Computed values

Ge1 Ni1 Sr1 (#129) | PBEsol | E<sub>form</sub>: -0.5 eV/atom
Ga2 S2 Te1 (#160) | LAK (remark: doubtful: it includes the strain energy of another functional's geometry) | E<sub>form</sub>: -0.4 eV/atom
Cu1 Rh2 Ru1 Ta8 (#139) | SOGGA11 | E<sub>form</sub>: -0.2 eV/atom
ordered LiTa<sub>0.5</sub>Nb<sub>2.5</sub>O<sub>8</sub> (#1) | SevenNet-0 (machine-learned potential) | E<sub>form</sub>: -2.6 eV/atom
Ga1 N3 Sc2 (#11) | HSE06 (remark: doubtful: it includes the strain energy of another functional's geometry) | E<sub>form</sub>: -1.4 eV/atom
Ge2 N3 P1 (#4) | optB88-vdW (remark: doubtful: it relaxed to a cell whose proportions differ from the given one's by over 8%) | E<sub>form</sub>: 0.1 eV/atom
Cd3 Ga1 In2 S3 Sb3 (#8) | HSE06 | E<sub>form</sub>: -0.4 eV/atom
Ti2SnS6 (P-3m1) | mBEEF (remark: doubtful: it includes the strain energy of another functional's geometry) | E<sub>form</sub>: -1.1 eV/atom
Ca1 Cd2 La1 (#225) | r2SCAN | E<sub>form</sub>: -0.4 eV/atom
Cd1 Ga1 Ni2 (#123) | PBEsol | E<sub>form</sub>: -0.2 eV/atom
Ba2 Ca1 Pb1 Se4 (#10) | LDA | E<sub>form</sub>: -1.7 eV/atom
Au3 Pd1 Zr2 (#99) | optB88-vdW | E<sub>form</sub>: -0.7 eV/atom